Computed values

a Hf₅N₂(510) slab in C2/c was studied in r²SCAN, where its work function equals 4.01 eV.